Q: What does HSE06 give for Li2AcUF8 (I-4)?
A: The largest sphere-integrated U moment magnitude is 2.53 μB.

Q: What does r2SCAN give for BaScPd2 (P4/mmm)?
A: The mean net atomic charge of Ba from Bader analysis is 1.04 e, the mean net atomic charge of Sc from Bader analysis is 1.62 e and the mean net atomic charge of Pd from Bader analysis is -1.33 e.

Task: estimate the r2SCAN result for KC2O2N7 (P2_1/c).
Answer: Bader volume averaged over K sites 20.6 Å^3, Bader volume averaged over C sites 5.6 Å^3, Bader volume averaged over O sites 17.1 Å^3 and Bader volume averaged over N sites 14.1 Å^3

Task: estimate the r2SCAN result for Sc2RuCu2 (I4/mmm).
Answer: bare plasma frequency ωpl 4.26 eV, RMS Fermi velocity 5.18 ×10⁵ m/s, interconnect figure of merit ρλ 14.9 ×10⁻¹⁶ Ω m², minimum unscreened plasma frequency 4.24 eV, maximum plasma frequency 4.29 eV and product of resistivity and electron mean free path along the most favourable axis 14.8 ×10⁻¹⁶ Ω m²

Task: estimate the r2SCAN result for Hf3In (I4/mmm).
Answer: E_f -0.2 eV atom⁻¹

Task: estimate the r²SCAN+rVV10 result for C17H13ClN2O (P-1).
Answer: electric field gradient Vzz at O 20.3 ×10²¹ V/m², asymmetry parameter of the electric field gradient at O 0.71, magnitude of e²qQ/h at the O site 12.6 MHz, highest O NQR frequency 3.49 MHz, electric field gradient Vzz at Cl 34.9 ×10²¹ V/m² and asymmetry parameter of the electric field gradient at Cl 0.11

Task: estimate the r²SCAN+rVV10 result for TaNi2Te2Se (P2_1/m).
Answer: mean net atomic charge of Ni from Bader analysis -0.11 e, mean net atomic charge of Ta from Bader analysis 1.49 e, mean net atomic charge of Te from Bader analysis -0.28 e and mean net atomic charge of Se from Bader analysis -0.70 e

Q: What does r²SCAN+rVV10 shifted to the HSE06 gap give for HgPoCl (C2/m)?
A: The RI at 589 nm (28° from the c axis) is 2.86, the refractive index for 589 nm light polarised at an angle of 34° to the a-axis is 3.36 and the refractive index at 589 nm for light polarized along b is 3.62.